Simulation summary

Crystal, Symmetry, Case, Theory, Remark, Result
CaCu2GeSe4, I-42m, -, LAK, -, electron band mass 0.22 m_e
GdHS, P63/mmc, -, r2SCAN, -, elastic Debye temperature θD 424.4 K
CdCuI3, C2/m, -, SevenNet-0+D3(BJ) (machine-learned potential), -, cell volume per atom 32.1 Å^3/atom
Ag2Pd3Sn2, R3m, -, WC, -, cell volume per atom 18.1 Å^3/atom
CuPt-ordered Ga0.5Al0.5As, R3m, -, vdW-DF-cx, -, cell volume per atom 24.0 Å^3/atom
ZnMnSn, P4/nmm, -, PBEsol, not the ground state, softest optical mode frequency at q = 0 (negative if unstable) 86.76 cm^-1
La2PtRu3, R-3m, -, PBEsol, -, cell volume per atom 18.5 Å^3/atom
CoIn4Ni3, Im-3m, -, PBEsol, -, cell volume per atom 14.9 Å^3/atom
Ba2HgAuAs2, P-6m2, -, r2SCAN, -, E_f -0.91 eV per atom
BiCl6InNa2, R3, -, DD-RSH-CAM, -, computed E_gap 4.84 eV
NNbTi, P31m, at the lattice parameters of NbVN, PBEsol, -, electron-phonon resistivity at 300 K 49.7 μΩ-cm
Al2LaY, P4/mmm, -, PBEsol, -, softest optical mode frequency at q = 0 (negative if unstable) 97.25 cm^-1
B6ScTi2, P6/mmm, at the lattice parameters of ScV2B6, PBEsol, -, DOS within ~0.2 eV of EF 0.177 states/eV per atom
CaLa2O6Sn, R3, -, r2SCAN, -, total (electronic + ionic) dielectric constant 24.9
Ag2Tl, Cm, at the lattice parameters of Ag2Al, HSEsol, -, computed E_gap 0.00 eV
AgBiCaO4, I-4, -, MACE-MPA-0 (machine-learned potential), doubtful: the cell is unstable against strain in DFT, bulk modulus K 31 GPa